Computed values

At the HSE06 on r²SCAN geometries level, a Ga atom (bonded to 5 O; 3.86 Å from the defect) at an O vacancy (charge 0; the missing O was bonded to 1 Ga and 2 Zn; nearest metals Zn at 1.4 Å, Zn at 1.6 Å, Ga at 1.6 Å, Zn at 3.5 Å and Ga at 3.6 Å) in a-InGaZnO4 at a low density of 5.24 g/cm³ (remark: such values missed their lab check; a learned potential made the glass; the sign means little, as η is near 1) shows a ⁷¹Ga quadrupolar coupling constant C_Q of -8.7 MHz.
At the HSE06 on r²SCAN geometries level, a Ga atom (neighbours O at 1.79, 1.85, 1.90 and 1.93 Å; nearest metal Ga at 2.71 Å; 3.42 Å from the defect) at an O vacancy (charge +2; the missing O was bonded to 3 Ga; nearest metals Ga at 1.8 Å, Ga at 2.2 Å, Ga at 2.4 Å, Ga at 2.4 Å and Ga at 3.2 Å) in amorphous Ga2O3 (remark: such values missed their lab check; a learned potential made the glass; includes a lasting rearrangement of the glass) shows a ⁷¹Ga quadrupolar coupling constant C_Q of 25.3 MHz and a quadrupolar asymmetry of 0.65.
According to r²SCAN, a Ga atom (bonded to 4 O; to 5 O without the defect; 2.07 Å from the defect) at an O vacancy (charge +2; the missing O was bonded to 3 Ga; nearest metals Ga at 2.0 Å, Ga at 2.1 Å, Ga at 2.5 Å, In at 3.0 Å and Ga at 3.3 Å) in indium gallium oxide (amorphous, 1 In per 5 Ga) (remark: such values missed their lab check; a learned potential made the glass) has a ⁷¹Ga quadrupolar coupling constant C_Q of -22.5 MHz and a quadrupolar asymmetry of 0.55.
According to r²SCAN, a Ga atom (bonded to 6 O; 2.57 Å from the defect) at interstitial H (charge +1; as a hydroxyl; nearest metals Zn at 2.4 Å, Zn at 2.5 Å, Ga at 2.6 Å, Zn at 2.7 Å and In at 2.7 Å) in amorphous In-Ga-Zn oxide (In:Ga:Zn = 1:3:2) (remark: such values missed their lab check; a learned potential made the glass) has a ⁷¹Ga quadrupolar coupling constant C_Q of 26.2 MHz and a quadrupolar asymmetry of 0.32.
According to HSE06 on r²SCAN geometries, a Ga atom (bonded to 4 O at 1.80 to 1.87 Å) (the lower in coupling of 2 such) in gallium zinc oxide (amorphous, 1 Ga per 5 Zn) (defect-free, quenched sample 1) (remark: such values missed their lab check; a learned potential made the glass) has a ⁷¹Ga quadrupolar coupling constant C_Q of 11.9 MHz.
At the LAK on r²SCAN geometries level, a Ga atom (bonded to 4 O; 2.95 Å from the defect) at interstitial H (charge -1; as a hydroxyl; nearest metals In at 2.7 Å, In at 2.8 Å, In at 2.9 Å, Ga at 2.9 Å and Ga at 2.9 Å) in amorphous indium gallium zinc oxide with an atomic ratio of In:Ga:Zn = 2:1:1 (remark: such values missed their lab check; a learned potential made the glass; metals trap two of the electrons, and in HSE06 such forms are almost never as stable as charge +1; includes a lasting rearrangement of the glass) shows a ⁷¹Ga quadrupolar coupling constant C_Q of 13.0 MHz.
At the r²SCAN level, a Ga atom (bonded to 4 O at 1.84 to 1.93 Å) in amorphous indium gallium zinc oxide with an atomic ratio of In:Ga:Zn = 2:2:1 (defect-free, quenched sample 6) (remark: such values missed their lab check; a learned potential made the glass) shows a ⁷¹Ga quadrupolar coupling constant C_Q of 12.3 MHz and a quadrupolar asymmetry of 0.88.
At the r²SCAN level, a Ga atom (bonded to 4 O; 2.95 Å from the defect) at an O vacancy holding one H (charge -1; as H on metal; the missing O was bonded to 1 In, 1 Ga and 1 Zn; nearest metals Ga at 1.7 Å, In at 2.1 Å, Zn at 2.5 Å, Ga at 2.9 Å and Ga at 3.1 Å) in amorphous indium gallium zinc oxide with an atomic ratio of In:Ga:Zn = 1:2:1 (remark: such values missed their lab check; a learned potential made the glass; it may ionize in a larger cell; metals trap two of the electrons, and in HSE06 such forms are almost never as stable as charge +1) shows a ⁷¹Ga quadrupolar coupling constant C_Q of 17.7 MHz and a quadrupolar asymmetry of 0.55.